DFT results

formula; case; theory; remark; result
Ga vacancy decorated with 3 H atoms near the Al2O3/GaN(0001) interface; Al2O3/GaN interface 1, gallium-polar (0001) orientation of the GaN, 3.4 Å into the GaN; HSE06; "one site in one model; this method missed its lab check"; isotropic N-14 hyperfine coupling of the atom with the most spin (charge state +1) 29.4 MHz
nitrogen on the oxygen site near the interface of a-HfO2 on a-InGaZn4O7; layer: amorphous HfO2, distance from interface 2: 5.5 Å, bonded atoms: 4 Hf; HSE06; "one site in one model; this method missed its lab check"; isotropic N-14 hyperfine coupling of the atom with the most spin (charge state +4) 39.8 MHz
N dangling bond (two Si back-bonds) carrying added F in the interface region of Si3N4 on polar Al0.25Ga0.75N; interface 2 between Al0.25Ga0.75N (N face, (000-1)) and amorphous Si3N4, 4.6 Å into the Si3N4; HSE06; "one site in one model; the defect moves or rebonds away from this site; this method missed its lab check"; isotropic N-14 hyperfine coupling of the atom with the most spin (charge state +1) 28.1 MHz
oxygen vacancy with incorporated nitrogen near the interface between amorphous La2O3 and the amorphous SiO2 beneath it; depth in a-La2O3 = 1.8 Å, relative to interface 1; HSE06; "one site in one model; this method missed its lab check"; isotropic N-14 hyperfine coupling of the atom with the most spin (charge state +2) 23.6 MHz
near-interface V_O–N defect in the a-Al2O3/β-Ga2O3(-201) stack; depth in a-Al2O3 = 0.7 Å, relative to interface 2; HSE06; "one site in one model; this method missed its lab check"; isotropic N-14 hyperfine coupling of the atom with the most spin (charge state +4) 51.6 MHz
gallium vacancy in the vicinity of the interface between a pseudomorphic Al0.25Ga0.75N layer and GaN(0001); 3.5-Å depth in Al0.25Ga0.75N relative to interface 2, where Al0.25Ga0.75N meets the (000-1) N-face of GaN, 4 bonds to N; HSE06; "one site in one model; this method missed its lab check"; isotropic N-14 hyperfine coupling of the atom with the most spin (charge state -1) 17.4 MHz
an O vacancy with added N near the interface of amorphous HfO2 on amorphous Al2O3; 0.1 Å into the amorphous Al2O3 from interface 1; HSE06; "one site in one model; this method missed its lab check"; isotropic N-14 hyperfine coupling of the atom with the most spin (charge state +2) 26.4 MHz
Si dangling bond (backed by three C) with N in place of the Si near the interface of nitrided SiO2 on the polar faces of 4H-SiC; 0.7 Å inside 4H-SiC at interface 1 with nitrided SiO2 (Si face, (0001)); HSE06; "one site in one model; this method missed its lab check"; isotropic N-14 hyperfine coupling of the atom with the most spin (charge state +1) 46.5 MHz
a Ga vacancy near the interface of SiO2 on the polar faces of Al0.25Ga0.75N; 1.2 Å into the Al0.25Ga0.75N from interface 2, the N face, (000-1), of Al0.25Ga0.75N against SiO2, at a site bonded to 4 N; HSE06; "one site in one model; the defect moves or rebonds away from this site; this method missed its lab check"; isotropic N-14 hyperfine coupling of the atom with the most spin (charge state +4) 26.0 MHz
missing aluminum atom near the interface of Al0.5Ga0.5N coherently grown on GaN(0001); 1.6 Å into Al0.5Ga0.5N off interface 1, where GaN presents its Ga face (0001) to Al0.5Ga0.5N, 4×N coordination; HSE06; "one site in one model; the defect moves or rebonds away from this site; this method missed its lab check"; isotropic N-14 hyperfine coupling of the atom with the most spin (charge state +2) 54.0 MHz
near-interface V_Ga at Al2SiO5/GaN(0001); GaN (0001) Ga-face against Al2SiO5, interface 1, 0.8 Å into GaN, site bonded to 3 N + 1 O; HSE06; "one site in one model; this method missed its lab check"; isotropic N-14 hyperfine coupling of the atom with the most spin (charge state -1) 17.9 MHz
N on O's site with added H near the interface of amorphous SiO2 on amorphous InGaZnO4; 3.0 Å into the amorphous InGaZnO4 from interface 1; HSE06; "one site in one model; the passivant doesn't stay bonded at the defect; this method missed its lab check"; isotropic N-14 hyperfine coupling of the atom with the most spin (charge state +5) 50.3 MHz